| compound | system | theory | result |
|---|---|---|---|
| cubic diamond (carbon) | substitutional Hf dopant, charge -1, spin 1/2, about D2d symmetry, nucleus: C with 4 C at 1.54 to 1.57 Å, 2.96 Å from the atom with the most spin, mean of 8 alike | hybrid DFT (HSE06) | ¹³C isotropic hyperfine parameter a_iso 8.40 MHz; b(¹³C) (where A∥ = a + 2b) 0.36 MHz; spin density integrated over the atom's Voronoi cell 0.010 electrons; PAW-sphere s spin population of the atom 0.001 electrons |
| 4H-silicon carbide | Be substituting for Si adjacent to Sc substituting for Si, 4H polytype, charge -2, spin 1/2, on the hexagonal site of Si and the quasi-cubic site of Si, about Cs symmetry, nucleus: C with 4 Si at 1.86 to 1.91 Å, 2.81 Å from the atom with the most spin, mean of 2 alike | PBEsol on HSE06 geometries | ¹³C isotropic hyperfine parameter a_iso 13.1 MHz; b(¹³C) (where A∥ = a + 2b) 4.90 MHz; spin density integrated over the atom's Voronoi cell 0.045 electrons |